Computed values

Compound; Space group; Case; Method; Remark; Resonance frequency for phonon scattering [THz]
4H-SiC; P63mc; Ga on C's site, 4H polytype, hexagonal (h) C site, charge +1, 2 unpaired electrons; r2SCAN + T-matrix; "not checked against measurements; the defect's scattering is probably a little low; a weak resonance can come from the cell's size; leaves out scattering by the defect's spin or reorientation"; 4.2
wurtzite AlN; P63mc; As on Al's site, charge -2, As relaxed off the site; HSE06 (partly with r2SCAN force constants) + T-matrix; "not checked against measurements; the defect's scattering is probably a little low; a weak resonance can come from the cell's size; from a small supercell, whose images affect the defect strongly"; 2.8